* gaseous CoOI2, name: diiodooxocobalt: ωB97M-V//ωB97X-D3(BJ) (remark: not checked against measurements; the double hybrid and the other functionals disagree; a ground state's spin is unsure) vertical IP 9.10 eV
* the gas-phase ion-pair formation e⁻ + SeHBr → SeH⁺ + Br⁻ + e⁻: B2GP-PLYP-D3(BJ)//ωB97X-D3(BJ) (remark: not checked against measurements) 0 K thermochemical limit for the reaction 8.51 eV
* gas-phase dissociative ionization e⁻ + Nb(NtBu)F3 → Nb(NtBu)F2⁺ + F + 2 e⁻: r2SCAN-D4//ωB97X-D3(BJ) (remark: not checked against measurements) 0 K thermochemical limit for the reaction 13.78 eV
* second intermediate in the aqueous cleavage of the Al-O bond of Al(OH)2(H2O)-OSi(OH)3 (a cluster model of a silicate of Al) by acetic acid, 3 further explicit waters, etchant at 1 mol/L, a path on which the metal first binds the new group; at this point: with the bond whole and a new group other than water on the metal: B3LYP-D4/C-PCM Al–O(leaving group) distance 1.967 Å
* the reactant complex of the gas-phase reaction Mo(cyclo[CH2CHCHCHCHCHCH])(CO)2 + SiH(OSiH3)3 → MoH(cyclo[CH2CHCHCHCHCHCH])(Si(OSiH3)3)(CO)2, singlet; second reactant: a molecular model of a hydride; surface modeled: silica: PBE0-D3(BJ)//ωB97X-D3(BJ) (remark: not checked against measurements) H_rel (298 K, separated reactants as zero) -81.6 kJ mol⁻¹
* a 3-atom W cluster on α-cristobalite SiO2(101) with 4.9 Cl per nm², lowest form found, unreacted with the surface: r2SCAN+rVV10 (remark: this method missed its lab check; rests on an intact structure that is metastable against reacting with the surface) Eb/n relative to isolated adatoms (positive = attractive) 2.69 eV, energy to remove one atom from the cluster as an isolated adatom 4.28 eV, E_form per atom (vs. bulk metal) 5.33 eV, binding energy per atom relative to free atoms (positive = bound) 3.02 eV
* CH₃C(CH₂)N* → CH₃C(CH)N* + H* on Co(0001): rev-vdW-DF2 C-H bond length in the transition state (breaking bond) 1.67 Å, imaginary frequency of the transition state (magnitude, rigid slab) 818 1/cm, Bader charge on the adsorbate in the transition state (net) -0.98 e, ΔZPE‡ (forward) -0.14 eV
* HfO₂ (polar orthorhombic Pca2₁) doped with Sr on 3.12% of the cation sublattice and charge-balanced by vacancies on 1.56% of O sites, one Hf₃₁SrO₆₃ quasi-random supercell as a single-domain (001) film, equibiaxial strain of +2%, Voigt axes set with 1 on the long axis and 3 on the polarization vector counted from the fluorite structure: r2SCAN+rVV10 (remark: not checked against measurements) C44 87 GPa, C55 69 GPa, C66 105 GPa